Calculated properties

Nb6Sr14O29 (P1, no. 1) was studied in r²SCAN, where its number of 4d electrons per niobium atom in filled states equals 2.6, its centre of gravity of the occupied Nb 4d states with respect to the top of the valence band equals -3.34 eV, its number of 2p electrons per oxygen atom in filled states equals 5.1 and its centre of gravity of the occupied O 2p states with respect to the top of the valence band equals -1.84 eV. Au2Pd4Ti3 (P-1, no. 2) was studied in r²SCAN, where its number of 3d electrons per titanium atom in filled states equals 2.8, its occupied Ti 3d band centre relative to E_F equals -2.20 eV, its number of 4d electrons per palladium atom in filled states equals 9.3, its occupied Pd 4d band centre relative to E_F equals -3.53 eV, its number of 5d electrons per gold atom in filled states equals 9.6 and its occupied Au 5d band centre relative to E_F equals -5.39 eV. Within r²SCAN, CaPd4GaSn2 (R-3m) is found to have a number of 5s electrons per tin atom in filled states of 1.4, an occupied Sn 5s band centre relative to E_F of -7.83 eV, a number of 5p electrons per tin atom in filled states of 2.9 and an occupied Sn 5p band centre relative to E_F of -3.25 eV. HfTl2Si3O9 (P63/m, no. 176) was studied in r²SCAN, where its number of 3p electrons per silicon atom in filled states equals 0.9, its centre of gravity of the occupied Si 3p states with respect to the top of the valence band equals -4.65 eV, its number of 2p electrons per oxygen atom in filled states equals 5.1 and its centre of gravity of the occupied O 2p states with respect to the top of the valence band equals -2.75 eV. Within r²SCAN, Zr2Co (Cmcm) is found to have a number of 4d electrons per zirconium atom in filled states of 3.1, an occupied Zr 4d band centre relative to E_F of -1.85 eV, a number of 3d electrons per cobalt atom in filled states of 7.9 and an occupied Co 3d band centre relative to E_F of -1.99 eV. Rh2Rb3H9 (P63/mmc, no. 194) was studied in r²SCAN, where its number of 4p electrons per rubidium atom in filled states equals 6.0, its centre of gravity of the occupied Rb 4p states with respect to the top of the valence band equals -10.31 eV, its number of 4d electrons per rhodium atom in filled states equals 8.3, its centre of gravity of the occupied Rh 4d states with respect to the top of the valence band equals -1.59 eV, its number of 1s electrons per hydrogen atom in filled states equals 1.2 and its centre of gravity of the occupied H 1s states with respect to the top of the valence band equals -2.74 eV. Within r²SCAN, In2Ag2Mg5 (Cmce, no. 64) is found to have a number of 4d electrons per silver atom in filled states of 9.9, an occupied Ag 4d band centre relative to E_F of -5.51 eV, a number of 5s electrons per indium atom in filled states of 1.7, an occupied In 5s band centre relative to E_F of -5.29 eV, a number of 5p electrons per indium atom in filled states of 3.0 and an occupied In 5p band centre relative to E_F of -2.24 eV. LiGaOS (Pmc21) was studied in r²SCAN, where its number of 3p electrons per sulfur atom in filled states equals 4.8 and its centre of gravity of the occupied S 3p states with respect to the top of the valence band equals -1.57 eV. BeK2Rb2P2 (R-3m, no. 166) was studied in r²SCAN+rVV10, where its number of 4p electrons per rubidium atom in filled states equals 6.0, its centre of gravity of the occupied Rb 4p states with respect to the top of the valence band equals -11.71 eV, its number of 3p electrons per potassium atom in filled states equals 6.0, its centre of gravity of the occupied K 3p states with respect to the top of the valence band equals -14.49 eV, its number of 3p electrons per phosphorus atom in filled states equals 4.5 and its centre of gravity of the occupied P 3p states with respect to the top of the valence band equals -0.93 eV. Within r²SCAN, AlGaIrRu (Pmmm, no. 47) is found to have a number of 4p electrons per gallium atom in filled states of 2.1, an occupied Ga 4p band centre relative to E_F of -4.37 eV, a number of 3p electrons per aluminum atom in filled states of 2.0 and an occupied Al 3p band centre relative to E_F of -4.38 eV. Co2VO7P (Cm, no. 8) was studied in r²SCAN+U, where its number of 2p electrons per oxygen atom in filled states equals 5.0 and its centre of gravity of the occupied O 2p states with respect to the top of the valence band equals -3.48 eV. SnCrAgSe3 (Cmcm, no. 63) was studied in r²SCAN, where its number of 5p electrons per tin atom in filled states equals 2.0, its number of 4p electrons per selenium atom in filled states equals 4.6 and its centre of gravity of the occupied Se 4p states with respect to the top of the valence band equals -2.88 eV. Ni2Mg2Y3 (Cmmm, no. 65) was studied in r²SCAN, where its number of 4d electrons per yttrium atom in filled states equals 2.3, its occupied Y 4d band centre relative to E_F equals -1.56 eV, its number of 3d electrons per nickel atom in filled states equals 8.9 and its occupied Ni 3d band centre relative to E_F equals -1.86 eV. Within r²SCAN, NpPaO6 (I4/mmm, no. 139) is found to have a number of 5f electrons per neptunium atom in filled states of 3.5, a centre of gravity of the occupied Np 5f states with respect to the top of the valence band of -2.44 eV, a number of 2p electrons per oxygen atom in filled states of 4.4 and a centre of gravity of the occupied O 2p states with respect to the top of the valence band of -2.39 eV. Within r²SCAN+rVV10, C22H24Cd2N10O12S2 (P-1, no. 2) is found to have a number of 4d electrons per cadmium atom in filled states of 10, a centre of gravity of the occupied Cd 4d states with respect to the top of the valence band of -6.34 eV, a number of 2p electrons per carbon atom in filled states of 2.8, a centre of gravity of the occupied C 2p states with respect to the top of the valence band of -4.68 eV, a number of 2p electrons per oxygen atom in filled states of 4.5 and a centre of gravity of the occupied O 2p states with respect to the top of the valence band of -3.22 eV. Within r²SCAN, BiGa3Pt4Ba2 (P-4m2, no. 115) is found to have a number of 4p electrons per gallium atom in filled states of 2.2, an occupied Ga 4p band centre relative to E_F of -3.16 eV, a number of 6s electrons per bismuth atom in filled states of 1.7, an occupied Bi 6s band centre relative to E_F of -11.20 eV, a number of 6p electrons per bismuth atom in filled states of 3.4 and an occupied Bi 6p band centre relative to E_F of -3.50 eV.